Formula, Case, Functional, Remark, Result
an Al vacancy near the interface of Al2O3 on Al0.25Ga0.75N(0001), "3.4 Å into the Al0.25Ga0.75N from interface 1, the Ga face, (0001), of Al0.25Ga0.75N against Al2O3, at a site bonded to 4 N", HSE06, one site in one model; a broken-symmetry spin state; this method missed its lab check, "+1/0 CTL relative to the Al0.25Ga0.75N VBM 0.85 eV; CTL (+1/0) depth below the Al0.25Ga0.75N CBM 2.87 eV; (+1/0) charge transition level above the VBM of amorphous Al2O3 1.06 eV; trap depth below the conduction band of amorphous Al2O3, +1/0 transition 4.38 eV"
V_Ga + H near the Si3N4/Al0.25Ga0.75N interface (polar faces), "in the Al0.25Ga0.75N layer, 3.2 Å from its metal-polar (0001) boundary with Si3N4 (interface 1)", HISS, one site in one model; the defect moves or rebonds away from this site; includes a wider rearrangement of the stack; the same calculation in HSE06 missed its lab check, +4/0 CTL relative to the Al0.25Ga0.75N VBM 1.00 eV
"O_i near the SiO2/Al0.25Ga0.75N interface, both polar faces of Al0.25Ga0.75N", "5.7 Å into the amorphous SiO2 from interface 2, the N face, (000-1), of Al0.25Ga0.75N against SiO2, bonded to 1 O + 1 Si at charge +1, bonded to 1 Ga + 1 Si at charge -2", TASK, one site in one model; one charge is only metastable; the same calculation in HSE06 missed its lab check, +1/0 CTL relative to the Al0.25Ga0.75N VBM -0.25 eV